Simulation summary

formula  system  functional  remark  sublimation enthalpy at 298 K [kJ/mol]
solid Sr(C9H10BN6)2 (C9H10BN6 has SMILES c1cnn([BH-](n2cccn2)n2cccn2)c1)  molecular crystal, space group P21/c, 4 formula units per primitive cell  r²SCAN+rVV10//rev-vdW-DF2  the same calculation in rev-vdW-DF2 missed its lab check on differences between like compounds  165.9
sublimation Ga2(C7H10F6NO2)2(Me)4(s) → Ga2(C7H10F6NO2)2(Me)4(g) (C7H10F6NO2 has SMILES COCCNCC([O-])(C(F)(F)F)C(F)(F)F)  hypothetical molecular crystal built by substitution into the In analogue's structure, P21/c, 2 f.u. per primitive cell  r²SCAN+rVV10//rev-vdW-DF2  the same calculation in rev-vdW-DF2 missed its lab check on differences between like compounds; the molecule's bonds changed as the crystal relaxed, so its structure may be wrong; the molecule's bonding changes as it leaves the crystal  177.6
solid Ba(C5Me5)2(thf)2  molecular crystal, SG C2/c, 4 f.u./primitive cell  rev-vdW-DF2  this method missed its lab check on differences between like compounds; this functional's sublimation energies depend on the pseudopotentials  183.8